First-principles data

| compound | system | theory | remark | result |
|---|---|---|---|---|
| methylated amorphous SiO2 (a model of SiOCH), with 2.8 Si-CH3 and 1.4 OH per nm² | reaction O-H* + Si(nPr)(OMe)3 → O-Si(nPr)(OMe)2* + MeOH (Si(nPr)(OMe)3 = trimethoxy(propyl)silane), 1.45 nm² cell | r2SCAN+rVV10 | this method missed its lab check on barriers; one patch of a glass that a learned potential made; the saddle covers only part of the step; the slab may have a lower form | activation barrier (from the adsorbed state) 1.19 eV; transition-state energy (relative to the separated reactants) 0.19 eV |
| Si(100)-(2×1) slab fully Cl-capped at the dimers, one Cl per dimer atom | etch step (*Ge)SiCl3 + *Ge-Cl → *Ge-*Ge + SiCl4(g) (SiCl4 leaving, with a neighbour's Cl; once the site has reacted with 2 Cl2; Ge in place of three of the site's Si neighbours), cell area 1.18 nm² | r2SCAN+rVV10 | this method missed its lab check on barriers; includes the strain of a crowded layer | activation barrier 0.40 eV |